Calculations on one Ga adatom on free-standing monolayer 1H-MoS2 with three vacant S columns around one ring (relaxed adsorbed position, 75 atoms per periodic cell of the sheet) with r²SCAN+rVV10 yield an E_HOMO − E_vac (atom side) of -5.67 eV and a LUMO energy referenced to vacuum at the atom-bearing face of -5.06 eV.
With r²SCAN+rVV10, we obtain for Pb single atom + V_S(top) in free-standing 1T-PtS2 monolayer (landing site when arriving from above, periodic 47-atom sheet) an E_HOMO − E_vac (atom side) of -5.68 eV and a LUMO energy referenced to vacuum at the atom-bearing face of -5.04 eV.
With r²SCAN+rVV10, we obtain for one Pb atom on an unsupported 1H-MoS2 monolayer in which a single Mo is replaced with Nb (relaxed adsorbed position, 81 atoms per periodic cell of the sheet) an E_HOMO − E_vac (atom side) of -4.67 eV and a LUMO energy referenced to vacuum at the atom-bearing face of -3.86 eV.
With r²SCAN+rVV10, we obtain for one Zr atom on free-standing monolayer 1H-MoSe2 with two neighbouring empty Se columns (where it lands, in a periodic sheet of 77 atoms) an E_HOMO − E_vac (atom side) of -5.03 eV and a LUMO energy referenced to vacuum at the atom-bearing face of -4.60 eV.
With r²SCAN+rVV10, we obtain for one Au atom on free-standing single-layer 1H-MoS2 with 2 S vacancies at nearest separation across the two faces, at +4% (tensile) biaxial strain (relaxed adsorbed position, 79 atoms per periodic cell of the sheet) an E_HOMO − E_vac (atom side) of -5.51 eV and a LUMO energy referenced to vacuum at the atom-bearing face of -4.99 eV.
With HSE06+rVV10 on r²SCAN+rVV10 geometries, we obtain for one Sc atom on free-standing pristine monolayer 1T-HfSe2 (where it lands, in a periodic sheet of 48 atoms) (remark: the spin state depends on the k-mesh) an E_HOMO − E_vac (atom side) of -4.52 eV and a LUMO energy referenced to vacuum at the atom-bearing face of -4.07 eV.
With r²SCAN+rVV10, we obtain for single Sr atom on freestanding 1H-phase MoTe2 monolayer with two Te vacancies on opposite faces at nearest sites (relaxed adsorbed position, 61 atoms per periodic cell of the sheet) an E_HOMO − E_vac (atom side) of -4.25 eV and a LUMO energy referenced to vacuum at the atom-bearing face of -3.44 eV.
Calculations on one Cs atom on a free-standing 1H-MoTe2 sheet with an O impurity on one Te site of the upper surface (landing site when arriving from above, periodic 63-atom sheet) with r²SCAN+rVV10 yield an E_HOMO − E_vac (atom side) of -3.69 eV and a LUMO energy referenced to vacuum at the atom-bearing face of -3.33 eV.
Calculations on Nb adatom on free-standing 1L 1H-WSe2 with a WSe6 nanopore (one W and all six Se bonded to it absent) (relaxed adsorbed position, 74 atoms per periodic cell of the sheet) with HSE06+rVV10 on r²SCAN+rVV10 geometries yield an E_HOMO − E_vac (atom side) of -5.43 eV and a LUMO energy referenced to vacuum at the atom-bearing face of -5.14 eV.
With r²SCAN+rVV10, we obtain for one Mg atom on free-standing monolayer 1T-PtSe2 with one Pt vacancy (where it lands from above, in a periodic sheet of 47 atoms) (remark: the spin state depends on the k-mesh) an E_HOMO − E_vac (atom side) of -4.64 eV and a LUMO energy referenced to vacuum at the atom-bearing face of -4.23 eV.
Calculations on single Zr atom on free-standing ML 1T-PtSe2 with a top-bottom Se vacancy pair at the shortest possible separation (relaxed adsorbed position, 46 atoms per periodic cell of the sheet) with r²SCAN+rVV10 yield an E_HOMO − E_vac (atom side) of -5.31 eV and a LUMO energy referenced to vacuum at the atom-bearing face of -4.32 eV.
Calculations on one Re atom on free-standing monolayer 1T-PtSe2 with one Pt vacancy (where it lands from above, in a periodic sheet of 47 atoms) with HSE06+rVV10 on r²SCAN+rVV10 geometries yield an E_HOMO − E_vac (atom side) of -5.12 eV and a LUMO energy referenced to vacuum at the atom-bearing face of -4.39 eV.
Calculations on one Ga atom on a free-standing 1H-WS2 sheet with an O impurity on one S site of the upper surface (landing site when arriving from above, periodic 81-atom sheet) with r²SCAN+rVV10 (remark: the spin state depends on the k-mesh) yield an E_HOMO − E_vac (atom side) of -3.89 eV and a LUMO energy referenced to vacuum at the atom-bearing face of -3.82 eV.
With HSE06+rVV10 on r²SCAN+rVV10 geometries, we obtain for Sr adatom on free-standing 1L 1H-MoSe2 with one V_Mo point defect (relaxed adsorbed position, 80 atoms per periodic cell of the sheet) an E_HOMO − E_vac (atom side) of -4.56 eV and a LUMO energy referenced to vacuum at the atom-bearing face of -3.77 eV.
With HSE06+rVV10 on r²SCAN+rVV10 geometries, we obtain for one V atom on free-standing monolayer 1T-PtSe2 with one Pt vacancy (where it lands from above, in a periodic sheet of 47 atoms) an E_HOMO − E_vac (atom side) of -4.73 eV and a LUMO energy referenced to vacuum at the atom-bearing face of -4.12 eV.
With r²SCAN+rVV10, we obtain for one Cs atom on free-standing monolayer 1H-MoS2 with a 21.8° tilt boundary of pentagons and heptagons, with S-S bonds (where it lands, in a periodic sheet of 120 atoms) (remark: the cell has a second, opposite boundary; the spin state depends on the k-mesh) an E_HOMO − E_vac (atom side) of -4.73 eV and a LUMO energy referenced to vacuum at the atom-bearing face of -4.67 eV.